At the r2SCAN level, HfW$_2$Mo$_9$N$_6$ (#44) shows a bulk elastic modulus of 299 GPa.
At the HSE06 level, norbergite-type Al$_3$BO$_6$ shows a calculated smallest direct gap of 7.78 eV, a calculated density of 3.79 g/cm³ and a signed distance to the hull of all other phases (positive above) of 28 meV/atom.
At the r2SCAN level, BiSc2O2 (I4/mmm) shows a mean specific surface energy of the Wulff polyhedron of 0.83 J m⁻², a percentage area of the main crystallographic form in the equilibrium habit of 41 %, a flatness of the Wulff polyhedron of 1.12, an elongation of the crystal's equilibrium form of 1, a sphericity Ψ of the equilibrium particle shape of 0.93 and a 5 nm particle formation energy of -2.661 eV per atom.
According to r2SCAN, CoWN$_2$ (#194) has a formation energy of -0.4 eV per atom.
At the r2SCAN level, LaY$_2$N$_3$ (#169) shows a calculated density of 5.35 g/cm³, a signed distance to the hull of all other phases (positive above) of 113 meV/atom and an atomisation energy per atom of 6.13 eV per atom.
According to r²SCAN+rVV10, Li$_{18}$(AsO$_5$)(AsO$_4$)$_5$ (#1) has a calculated density of 3.22 g/cm³, a signed distance to the hull of all other phases (positive above) of 43 meV/atom and an atomisation energy per atom of 4.46 eV per atom.
According to r2SCAN, beta-NaFeO2-type cadmium germanium nitride has a formation energy of -0.1 eV per atom.
At the HSE06 level, samarium tantalum oxynitride (#31) (remark: 4f levels left out) shows a calculated band gap of 2.4 eV.
According to r2SCAN, Sc2WRe3 (P63/mmc) has a cell volume per atom of 17 A^3/atom.
According to r²SCAN+rVV10, Y$_4$As$_2$Te$_3$ (#164) has a calculated density of 5.51 g/cm³, a signed distance to the hull of all other phases (positive above) of 103 meV/atom and an atomisation energy per atom of 5.09 eV per atom.
According to r²SCAN+D4, the (01$\bar{1}$2) facet of β-cuprous iodide (#164) has a specific surface energy of 0.2 J m⁻².
At the r2SCAN level, the (012) surface of CaOsO3 (Pnma) shows a specific surface energy of 1.4 J m⁻².